{"compound": "Mg2GeSiO6(010) surface", "space_group": "P21/c", "system": "thickness t = 10.1 Å", "method": "HISS", "computed band gap [eV]": 5.5}
{"compound": "TaPt", "space_group": "P4/mmm", "system": "(101) surface, 18.4 Å film", "method": "r²SCAN+SOC", "computed band gap [eV]": 0.0, "expt.": "bulk TaPt (phase not stated): band gap = 0 eV (a metal, no gap)"}
{"compound": "MgZnTe2 (magnesium zinc telluride)", "space_group": "Pm", "method": "HSE06 hybrid DFT", "computed band gap [eV]": 2.5}
{"compound": "intermetallic TaW2Mo4(110) surface", "space_group": "I4mm", "system": "thickness t = 4.5 Å", "method": "HSE06 hybrid DFT", "computed band gap [eV]": 0.0}
{"compound": "Ba3MoO6 (barium molybdenum oxide)", "space_group": "C2/m", "system": "(010) slab, thickness t = 9.1 Å", "method": "HSE06 hybrid DFT", "remark": "doubtful: the cells may differ in a second way, such as a distortion that only some of them made, so their differences needn't come from the stated change", "computed band gap [eV]": 3.0}
{"compound": "Zn2Sn2PBi2Sb", "space_group": "P1", "method": "HSE06 hybrid DFT", "remark": "doubtful", "computed band gap [eV]": 0.3}
{"compound": "TaWGe2Si2(110) surface", "space_group": "P4/mmm", "system": "thickness t = 11.6 Å", "method": "HSE12s+SOC", "computed band gap [eV]": 0.0}
{"compound": "intermetallic Nb4Mo3Cr", "space_group": "P4/mmm", "method": "SOGGA", "computed band gap [eV]": 0.0}
{"compound": "intermetallic CaY2Cu6(10-10) surface", "space_group": "P6/mmm", "system": "thickness t = 6.3 Å", "method": "HSE06 hybrid DFT", "computed band gap [eV]": 0.0}
{"compound": "Pt4NiCu4", "system": "(001) film, about 7 Å thick (on the ordered crystal's own axes), with Li for the outermost Cu", "method": "r2SCAN meta-GGA", "computed band gap [eV]": 0.0}
{"compound": "Bi4Sb2S2Te7", "space_group": "P1", "system": "free-standing 2D crystal, number of layers: 1", "method": "HSE06+D3(BJ)", "computed band gap [eV]": 1.2}
{"compound": "intermetallic TaMo(100) surface", "space_group": "C2/m", "system": "thickness t = 15.9 Å", "method": "r2SCAN meta-GGA", "computed band gap [eV]": 0.0}